- HfW2TiO8 (Imm2), (010) surface, 10.2 Å film: DFT (r2SCAN) γ_surf 1.03 J m-2
- TiAl12 (Im-3), (001) surface, 3.8 Å film: DFT-PBEsol γ_surf 1.25 J m-2
- (010) orthorhombic In5P4Sb surface (Imm2, no. 44), thickness t = 10.6 Å: DFT-PBEsol γ_surf 0.64 J m-2
- (11-20) rhombohedral La2Zr3Zn2 surface (R3m, no. 160), thickness t = 7.6 Å: DFT-PBEsol γ_surf 1.24 J m-2
- (110) cubic TiV2Ru surface (F-43m, no. 216), thickness t = 6.4 Å: PET-OMAD-S (machine-learned potential) γ_surf 2.60 J m-2
- Mg4IrCu (P4/mmm), (110) surface, 9.1 Å film: hybrid DFT (HSE06) (remark: doubtful: it includes the strain energy of another functional's geometry) γ_surf 1.28 J m-2
- (100) tetragonal Ba2ThS6 surface (P4_2/nmc, no. 137), thickness t = 5.5 Å: HISS (remark: doubtful: it includes the strain energy of another functional's geometry) γ_surf 0.44 J m-2
- BaSrMgPd (R3m), (11-20) surface, 4.6 Å film: DFT (r2SCAN) γ_surf 0.38 J m-2
- (100) tetragonal Pd4Au5 surface (I4/mmm, no. 139), thickness t = 8.5 Å: HSE03 (remark: doubtful: it includes the strain energy of another functional's geometry) γ_surf 1.40 J m-2
- (100) monoclinic Pd5Sn surface (C2/m, no. 12), thickness t = 8.3 Å: DFT (r2SCAN) γ_surf 1.61 J m-2
- (100) tetragonal NbAu4 surface (I4/m, no. 87), thickness t = 9.6 Å: DFT-PBEsol γ_surf 1.79 J m-2
- (0001) hexagonal VPd3 surface (P6_3/mmc, no. 194), thickness t = 4.4 Å: HISS (remark: doubtful: it includes the strain energy of another functional's geometry) γ_surf 1.20 J m-2